First-principles data

PbMg2S3 (No. 156) by DFT (PBEsol) => hole eff. mass (directional harmonic avg.) 1.087 m₀
Ca3RuO6 (C2/m) by GAM (remark: doubtful: it includes the strain energy of another functional's geometry) => formation energy -1.81 eV per atom
Ni4Mn3Fe (No. 139) by r2SCAN meta-GGA (remark: doubtful: it relaxed to a cell whose proportions differ from the given one's by over 8%) => density of states N(E) averaged over approximately E_F ± 0.2 eV 0.623 states/eV per atom, electron spin polarization in an energy window around E_F -51.45 %, maximum site-projected spin moment 3.855 Bohr magnetons
ordered Sr0.5Ca0.5Bi2O4 (No. 8) by r2SCAN meta-GGA (remark: doubtful: it includes the strain energy of another functional's geometry) => formation energy -1.88 eV per atom
AgInGa5 (P4/mmm), -2.4% biaxial strain in the (110) plane by DFT (PBEsol) => atomic volume 19.4 Å^3/atom
Cs2HfBr5I (I4mm), +2% biaxial strain in the (110) plane, other dimensions held by LAK => hole eff. mass (directional harmonic avg.) 1.163 m₀
phosphorus (No. 166) by MN12-SX => hole eff. mass (directional harmonic avg.) 1.513 m₀ [lab value: P (black phosphorus, Cmce): hole mass 0.436 m_e (single crystal, cyclotron mass, field perpendicular to ab plane, 10.4 meV, cyclotron resonance)]
La2NiPtGa4Al8 (No. 139) by PET-OMat-S (machine-learned potential) => K_0 84 GPa